Crystal  Space group  System  Theory  Computed bandgap energy [eV]  expt.
cubic Cd4SeS3  #215  -  MS2  1.31  -
tetragonal La2Bi  #139  -  r2SCAN+rVV10  0.00  -
IrSn2  Fm-3m  -  PBE+SOC  0.00  band gap 0 eV (a metal, no gap)
tetragonal SrC2  -  -2% uniaxial strain along [110]  PBE0@PBE  3.60  -